Calculated properties

formula; system; method; remark; net s spin on the atom (in its PAW sphere) [electrons]; net p spin on the atom (in its PAW sphere) [electrons]; net d spin on the atom (in its PAW sphere) [electrons]
amorphous InGaZnO4 of low density (4.75 g/cm³); "Ga atom (neighbours O at 1.84, 1.85, 1.89 and 2.02 Å; nearest metal Zn at 2.78 Å; 2.25 Å from the defect) at an O vacancy with one H 4.1 Å away (charge 0; as H on metal; the missing O was bonded to 1 In and 2 Ga; the metals nearest to the vacant site are In at 1.7 Å, Ga at 2.3 Å, Zn at 2.3 Å, Zn at 3.8 Å and Ga at 3.8 Å)"; HSE06 on r2SCAN geometries; "a learned potential made the glass; this form is never the stable one in HSE06"; 0.003; 0.014; 0.011